Compound, Symmetry, System, Theory, Remark, Specific surface energy [J/m2], experiment
InCu3O2 (0001), R-3m, 9.8 Å film, PBE+U, doubtful: it includes the strain energy of another functional's geometry, 0.24, -
PbCdS2, R-3m, "(11-20) surface, 4.0 Å film", PBE+D3, -, 0.42, -
CuPt-ordered In2PAs (11-20), -, 4.2 Å film, PET-OMat-S (machine-learned potential), -, 0.41, -
Y2Al2GeSi (010), Amm2, 4.0 Å film, PBEsol, -, 1.34, -
Cu3Au-type ZrIr3 (111), -, 11.5 Å film, PBE, -, 2.38, -
B11 TiCu (001), -, 17.8 Å film, PET-OMat-S (machine-learned potential), -, 2.38, -
Fe2AlB2 (100), Cmmm, 8.7 Å film, PBEsol, -, 3.28, -
In4AlN5 (110), C2/m, 12.1 Å film, PBE+D3(BJ), doubtful: it includes the strain energy of another functional's geometry, 2.10, -
In2CS (11-20), P3m1, 7.6 Å film, PBEsol, -, 0.84, -
theta-Al2O3 (100), -, 5.8 Å film, LDA, doubtful: it includes the strain energy of another functional's geometry, 0.90, Al2O3 (phase not stated): mean surface energy 0.905 J/m² (polycrystal)
MgCdSTe (11-20), R3m, 8.6 Å film, RPBE+D3, doubtful: it includes the strain energy of another functional's geometry, 0.37, -
galena (PbS), Fm-3m, "(110) surface, 8.3 Å film", PBE, doubtful: it includes the strain energy of another functional's geometry, 0.25, -
MnFeNi, P3m1, "(11-20) surface, 3.6 Å film", MACE-MPA-0 (machine-learned potential), -, 2.26, -
MoRh (11-20), P-6m2, 5.5 Å film, PET-OMat-S (machine-learned potential), -, 2.50, -
BaSrZrTiO6 (100), I-4, 5.7 Å film, MACE-MPA-0 (machine-learned potential), -, 0.73, -
Sc2AlN3, I4/mmm, "(001) surface, 13.0 Å film", PBEsol, -, 1.06, -